Calculated properties

monoclinic ScCuNaCl6 (#5); r2SCAN+U; quadrupole coupling size (Cu) 95.3 MHz; highest NQR line (Cu) 47.7 MHz; field gradient Vzz (Sc) 2.11 ×10²¹ V/m²; field gradient's asymmetry (Sc) 0.41; quadrupole coupling size (Sc) 11.2 MHz; highest NQR line (Sc) 2.37 MHz